Simulation summary

| crystal | symmetry | case | functional | surface energy [J/m²] |
|---|---|---|---|---|
| (130) orthorhombic Be3Ni2Zr surface | Cmmm, no. 65 | spin polarisation off | r2SCAN | 2.56 |
| Pt3InSn | R-3m | (0001) surface | r2SCAN | 0.93 |
| ErCo2B2 | I4/mmm | (001) surface, no spin | r2SCAN | 2.11 |
| (11-20) hexagonal Zr2Te surface | P-62m, no. 189 | - | r2SCAN | 0.92 |